| Formula | System | Theory | Remark | Result |
|---|---|---|---|---|
| bare ruthenium(0001) | reaction HfCp(NMe2)3 → Hf(C5H5)(NMe2)2* + NMe2* (HfCp(NMe2)3 = (cyclopentadienyl)tris(dimethylamido)hafnium) at a full inhibitor layer of acetylacetone (enol) (bound by Hacac → C5H7O2* + ½ H2; 2.5 per nm²), less one molecule per cell,, 1.57 nm² surface unit cell | r2SCAN+rVV10 | not checked against measurements; from a constrained structure, not a true saddle | transition-state energy (relative to the separated reactants) 0.51 eV; activation barrier (from the adsorbed state) 1.72 eV; shift of the transition-state energy by the inhibitor (inhibited less uninhibited surface, each at its best site) 3.00 eV |
| bare Cu(111) | reaction HfCl4 → HfCl3* + Cl* at a full inhibitor layer of iodoethane (bound by EtI → C2H5* + I*; 2.7 per nm²), less one molecule per cell,, 1.48 nm² cell | r2SCAN+rVV10 | not checked against measurements | transition-state energy (relative to the separated reactants) -1.14 eV; activation barrier (from the adsorbed state) 0.23 eV; shift of the transition-state energy by the inhibitor (inhibited less uninhibited surface, each at its best site) -0.03 eV; reaction energy (from the separated reactants to the adsorbed products) -1.23 eV |